According to PBEsol+D3(BJ), a (11-20)-oriented surface of ZnSiN<sub>2</sub> (R3m, rhombohedral) (film thickness 9.2 Å) has an ionization potential of 5.47 eV.
According to DFT-PBE, a (110)-oriented surface of RbNaHI (P4mm, tetragonal) (film thickness 6.1 Å) has an ionization potential of 4.58 eV.
In the lab, Bi2Te3 (R-3m) shows an ionisation energy of 5.3 eV (photoemission threshold). According to PBE+D3(BJ), a sheet of Bi2Te3 (R-3m) (2 layers) has an ionization potential of 4.98 eV.
According to DFT-HSE06, a (010)-oriented surface of In<sub>2</sub>AlPSb<sub>2</sub> (Cm, monoclinic) (film thickness 8.8 Å) has an ionization potential of 5.35 eV.